[r2SCAN meta-GGA] a regular Si-O bond near the interface of amorphous Al2O3 on amorphous SiO2, 0.4 Å into the amorphous Al2O3 from interface 1, total charge 0, reaction: among the atoms of Si-O + a free H atom, a step that breaks Al-O, Al-O and Al-O and forms Al-O and O-H (remark: one path at one site in one model; a more direct path may be much lower; only H's modes are counted, with one too many at the saddle; not checked against measurements): forward-barrier shift from zero-point motion with hydrogen = 0.081 eV, zero-point energy of the transition state minus that of the reactant state, with deuterium = 0.057 eV, ΔZPE‡_rev (H) = -0.168 eV, ΔZPE of the reverse barrier with deuterium = -0.119 eV, change in reaction energy due to zero-point energy, for hydrogen = 0.249 eV, reaction-energy shift from zero-point motion for ²H = 0.176 eV